DFT results

sodium sulfide Na$_{2}$S (space group Pnma), (010) facet, 8.6 Å thick by PBE -> ionization energy 4.0 eV
Cd$_{5}$SSe$_{4}$ (space group Imm2) by PET-OMat-S (machine-learned potential) -> shear modulus (Hill average) 15.59 GPa, Young's modulus (Hill average) 42.02 GPa, Poisson's ratio (Hill average) 0.348, longitudinal speed of sound in a polycrystal 3.586 km/s, transverse speed of sound in a polycrystal 1.733 km/s, elastic Debye temperature 188.5 K
half-Heusler HfNiSi by PW91 (remark: doubtful: it includes the strain energy of another functional's geometry) -> formation energy -0.8 eV/atom
rutile HfO$_{2}$(001) surface (space group P4$_{2}$/mnm), 14.6 Å thick by SevenNet-0 (machine-learned potential) -> surface energy 1.8 J/m2
half-Heusler MnCoSb (space group F-43m), Co-site Ag, 1 out of 8 by PBEsol -> density of states within about 0.4 eV of the Fermi level 0.607 states/eV per atom, net spin moment of the cell 26.53 μB, largest spin moment on one atom 3.608 μB
platinum silicide Pt$_{2}$Si (space group P-62m), (10-10) facet, 16.9 Å thick by LDA (remark: doubtful: it includes the strain energy of another functional's geometry) -> surface energy 2.1 J/m2
Ga$_{5}$Sb$_{3}$PAs (space group P1) by PET-OMat-S+D3(BJ) (machine-learned potential) -> formation energy -0.2 eV/atom
HfGeSiN$_{4}$ (space group Cc) by PBEsol -> static dielectric constant 15
AgAuCuSn intermetallic (space group P3m1), (11-20) facet, 6.3 Å thick by PBEsol (remark: doubtful: the k-mesh, or the interpolation on it, may be too coarse) -> density of states within about 0.2 eV of the Fermi level 0.351 states/eV per atom
anti-CdI2-type Ag$_{2}$F, F-site H, 25% H-doped by rev-vdW-DF2 (remark: doubtful) -> density of states within about 0.4 eV of the Fermi level 0.149 states/eV per atom
tantalum tungsten selenide TaWSe$_{4}$ (space group P-6m2), Se-site Cl (next to 3 W), (0001)-oriented, in-plane biaxial strain of +0.5%, 1 of 16 sites doped by SevenNet-l3i5 (machine-learned potential) (remark: doubtful: it includes the strain energy of another functional's geometry) -> substitution energy 0.3 eV
GaAl4Sb5 (space group Imm2) by PBE -> computed smallest direct gap 1.142 eV; vs measured: Al0.8Ga0.2Sb (alloy, F-43m): band gap 1.49 eV (300 K, cast ingot, p-type 8.6e17 to 2.8e18 cm-3, optical)